First-principles data

[r2SCAN on HSE06 geometries] monoclinic HfO2, F_O–La_Hf center, charge -1, spin 1/2, on the O site with 3 Hf at a mean 2.08 Å, about C1 symmetry, nucleus: Hf with 7 O at 2.04 to 2.25 Å, 5.62 Å from the atom with the most spin (remark: hardly checked against measurements for such a metal; this charge is never the stable one; the orbital term is left out, and may be large; the isotropic part lacks core polarization): isotropic ¹⁷⁷Hf hyperfine coupling a = 15.4 MHz, axial ¹⁷⁷Hf hyperfine coupling b (A∥ = a + 2b) = -0.41 MHz